| formula | space group | system | theory | result |
|---|---|---|---|---|
| AuV8 | I4/mmm | biaxially strained by -2% in the (001) plane | DFT-r2SCAN | strain perpendicular to the (001) plane 2.241 % |
| Ni2PtCoFe2 | P4mm | under biaxial strain of -2.4% in the (110) plane, other dimensions fixed | PBEsol+SOC | DOS within ~0.2 eV of EF 0.989 states/eV per atom; largest atomic spin magnetic moment 2.634 Bohr magnetons; maximum absolute local orbital moment 0.065 Bohr magnetons |